DFT results

Calculations on a sheet of Sb4Se3Te3 with PBE+D3(BJ) (remark: doubtful) yield an ionization potential of 4.93 eV.
With hybrid DFT (HSE06), we obtain for a sheet of GaS an ionization potential of 6.86 eV.
Calculations on a sheet of W2Se3S (+2% biaxial strain in its plane) with DFT-PBEsol (remark: doubtful) yield an ionization potential of 5.51 eV.
Calculations on a sheet of GeS (on the lattice of GeSe) with DFT-PBEsol yield an ionization potential of 5.11 eV.
With DFT (r2SCAN), we obtain for an atomically thin sheet of indium monoselenide (InSe) an ionization potential of 6.23 eV.
With DFT-PBEsol, we obtain for a sheet of GeSe (+1.5% biaxial strain in its plane) an ionization potential of 4.55 eV.
With HSE03, we obtain for an atomically thin sheet of molybdenum trioxide (MoO3) an ionization potential of 9.42 eV.
With WC, we obtain for an atomically thin sheet of Hf3S4Se2 (strained -1.5% along both in-plane axes) (remark: doubtful) an ionization potential of 5.78 eV.
With PBEsol+D3(BJ), we obtain for an atomically thin sheet of Cd3Pb2SiCl18 (constrained to the Zn3Pb2SiCl18 lattice) an ionization potential of 7.40 eV.
Calculations on an atomically thin sheet of CrPCl (+3% in-plane uniaxial strain perpendicular to the shortest lattice vector, other dimensions fixed) with HSEsol (remark: doubtful) yield an ionization potential of 7.00 eV.
Calculations on an atomically thin sheet of MgSn2O3 with PBE0@PBE yield an ionization potential of 5.93 eV.
Calculations on an atomically thin sheet of GeSc2Te4 (+2.4% uniaxial strain along the shortest lattice vector, other dimensions fixed) with SCAN yield an ionization potential of 5.56 eV.
With HSE03, we obtain for a sheet of InGaTe3 (remark: doubtful) an ionization potential of 5.73 eV.
With DFT-PBE, we obtain for a sheet of SnO an ionization potential of 5.35 eV.
With DFT-PBEsol, we obtain for a sheet of Mn2AsPS6 (+3% biaxial strain in its plane) (remark: doubtful) an ionization potential of 4.98 eV.
Calculations on an atomically thin sheet of InGaSSe (in-plane uniaxial ε = +4.8%, ⊥ shortest lattice translation) with DFT (r2SCAN) (remark: doubtful) yield an ionization potential of 6.34 eV.